Task: estimate the r²SCAN result for amorphous Hf61Al39 oxide (remark: a learned potential made the glass).
Answer: static relative permittivity 15.4

Task: estimate the r²SCAN result for glassy 75.8TiO2-24.2La2O3 (mol%) (remark: a learned potential made the glass).
Answer: static relative permittivity 27.0

Task: estimate the r²SCAN result for glassy 46.2BaO-18.3Al2O3-35.5HfO2 (mol%) (remark: a learned potential made the glass).
Answer: static relative permittivity 12.5

Task: estimate the r²SCAN result for glassy 34.2Al2O3-65.8SiO2 (mol%) (remark: a learned potential made the glass).
Answer: static relative permittivity 6.16